DFT results

## Pb3Sn2HgTe6 (Pm), P substituting for Te (next to 5 Pb and 1 Sn), 1 in 12
DFT (r2SCAN) results
remark: doubtful: the cells may differ in a second way, such as a distortion that only some of them made, so their differences needn't come from the stated change
density of states within about 0.4 eV of the Fermi level: 0.278 states/eV per atom

## hexagonal Ti4AuZnC2 (No. 187), Sn_Zn defect, 1 in 4
OFR2 results
density of states within about 0.4 eV of the Fermi level: 0.627 states/eV per atom

## V3Te2 (I4/mmm), P substituting for Te, 1 in 10
vdW-DF-cx results
density of states within about 0.4 eV of the Fermi level: 0.765 states/eV per atom

## purple gold (AuAl2), Ga_Au defect, 12.5% Ga
DFT-PBEsol results
density of states within about 0.4 eV of the Fermi level: 0.260 states/eV per atom

## trigonal Mo3VS5Se3 (No. 156), Vac_S^× defect (site 2 of 5), 36-atom cell
DFT (r2SCAN) results
density of states within about 0.4 eV of the Fermi level: 0.164 states/eV per atom
spin polarisation near the Fermi level: -30.31 %
net spin moment of the cell: 2.857 μB
largest spin moment on one atom: 0.953 μB

## rhombohedral TiIr3O8 (No. 148), N_O defect (next to 3 Ir), 1 in 16
DFT (r2SCAN) results
density of states within about 0.4 eV of the Fermi level: 0.405 states/eV per atom

## rhombohedral Ge3Te4 (No. 166), Co_Ge defect (site 1 of 2), 1 in 12
hybrid DFT (HSE06) results
density of states within about 0.4 eV of the Fermi level: 0.386 states/eV per atom

## hexagonal Ag3Sn (No. 194)
hybrid DFT (HSE06) results
density of states within about 0.4 eV of the Fermi level: 0.190 states/eV per atom

## rhombohedral ordered Ge0.5Si3.5C (No. 160)
rev-vdW-DF2 results
density of states within about 0.4 eV of the Fermi level: 0.096 states/eV per atom

## tetragonal ZrNi2Si2 (No. 139), Hf_Zr defect, 1 in 5
DFT (r2SCAN) results
density of states within about 0.4 eV of the Fermi level: 0.573 states/eV per atom

## tetragonal FeRh4AuGa2 (No. 123), V_Ga^× defect (next to 4 Au and 8 Rh), 32-atom cell
hybrid DFT (HSE06) results
density of states within about 0.4 eV of the Fermi level: 0.402 states/eV per atom
spin polarisation near the Fermi level: -27.32 %
largest spin moment on one atom: 3.641 μB

## Zr5N5O2 (C2/m), neutral N interstitial, 36-atom cell
HSEsol results
density of states within about 0.4 eV of the Fermi level: 0.074 states/eV per atom

## monoclinic Ir4Al3Sn3 (No. 10)
hybrid DFT (HSE06) results
density of states within about 0.4 eV of the Fermi level: 0.238 states/eV per atom

## La2Cu4Ga3Sn (C222)
hybrid DFT (HSE06) results
density of states within about 0.4 eV of the Fermi level: 0.433 states/eV per atom

## MgCdTe2 (C2/m), neutral Cd-on-Te antisite (next to 2 Cd and 4 Mg), 48-atom cell
OFR2 results
density of states within about 0.4 eV of the Fermi level: 0.109 states/eV per atom

## cubic PdCu4Sb (No. 216), N_i^× defect, 24-atom cell
r2SCAN+SOC results
density of states within about 0.4 eV of the Fermi level: 0.309 states/eV per atom

## monoclinic Hf8CN7 (No. 10), V_N^× defect (site 3 of 5), 32-atom cell
HISS results
density of states within about 0.4 eV of the Fermi level: 0.195 states/eV per atom

## trigonal Y9In3O2 (No. 164), Cd_In defect (site 1 of 2), 1 in 6
hybrid DFT (HSE06) results
density of states within about 0.4 eV of the Fermi level: 0.690 states/eV per atom

## HfIrSb (P-42m)
vdW-DF3-opt2 results
density of states within about 0.4 eV of the Fermi level: 0.349 states/eV per atom

## monoclinic ordered MnCo4Al1.5In1.5 (No. 6)
HISS results
density of states within about 0.4 eV of the Fermi level: 0.288 states/eV per atom
spin polarisation near the Fermi level: -25.93 %
largest spin moment on one atom: 3.919 μB

## cubic Mg4As3 (No. 220)
optB88-vdW results
density of states within about 0.4 eV of the Fermi level: 0.506 states/eV per atom

## orthorhombic V5Cr (No. 65), Mn_V defect (site 2 of 3), 20% Mn
hybrid DFT (HSE06) results
density of states within about 0.4 eV of the Fermi level: 0.639 states/eV per atom

## Hf8Zr2C7N (Pm), middle pair
DFT (r2SCAN) results
density of states within about 0.4 eV of the Fermi level: 0.287 states/eV per atom

## trigonal UCu2As2 (No. 164)
DFT-PBEsol results
density of states within about 0.4 eV of the Fermi level: 1.019 states/eV per atom
spin polarisation near the Fermi level: 90.99 %
largest spin moment on one atom: 1.832 μB

## triclinic Cs2AuCdO (No. 2), Au_Cd^× defect, 30-atom cell
DFT-PBEsol results
density of states within about 0.4 eV of the Fermi level: 0.157 states/eV per atom

## monoclinic Ti6V2CN3 (No. 8), P_N defect (site 2 of 3), 16.7% P
DFT (r2SCAN) results
density of states within about 0.4 eV of the Fermi level: 0.633 states/eV per atom

## orthorhombic Ti3InN (No. 65), B_N defect, 1 in 6
DFT-PBEsol results
density of states within about 0.4 eV of the Fermi level: 0.671 states/eV per atom

## W3Si4 (I4/mmm), Zn substituting for Si (10-fold site), 5% Zn
DFT-PBEsol results
density of states within about 0.4 eV of the Fermi level: 0.258 states/eV per atom

## orthorhombic Ag2ZnSiS2Te2 (No. 42)
N12 results
density of states within about 0.4 eV of the Fermi level: 0.061 states/eV per atom

## rhombohedral ordered Sn0.1875Si0.3125Ge0.5 (No. 160)
r2SCAN+SOC results
density of states within about 0.4 eV of the Fermi level: 0.052 states/eV per atom

## cubic BaSrMgIn (No. 216), Ag_Mg defect, 1 in 8
DFT-PBEsol results
density of states within about 0.4 eV of the Fermi level: 0.778 states/eV per atom

## tetragonal Nb2Pd (No. 129), Ag_Pd defect, 1 in 8
MGGAC results
density of states within about 0.4 eV of the Fermi level: 0.794 states/eV per atom